First-principles data

Task: estimate the r2SCAN+rVV10 result for CdCl₂O₅V₂ in C2/m, no. 12.
Answer: density 3.70 g/cm³, energy relative to competing phases 38 meV atom⁻¹ and cohesive energy Ec 4.95 eV/atom

Q: What does r2SCAN+U give for Fe7O9F3 in P1?
A: The density is 4.76 g/cm³ and the energy relative to competing phases is 42 meV atom⁻¹.

Q: What does r²SCAN give for CaMnAs in P4/nmm?
A: The density is 4.51 g/cm³, the cohesive energy Ec is 3.55 eV/atom and the total DOS at the Fermi energy is 0.26 per eV per atom.

As measured, CdSe (P63mc) has a density of 5.66 g/cm³ and a cohesive energy of 484 kJ/mol (heats of formation).
Task: estimate the r2SCAN+rVV10 result for CdSe (cadmium(II) selenide) in Cmcm, no. 63.
Answer: density 6.44 g/cm³, energy relative to competing phases 176 meV atom⁻¹ and cohesive energy Ec 2.57 eV/atom